First-principles data

1. CdHgV2O6 (space group P1): r²SCAN+D3(BJ) (remark: doubtful: the cell and its end members may not have kept one structure) alloy formation enthalpy from the P-1 parent compounds HgVO3 and CdVO3 -38.47 meV/atom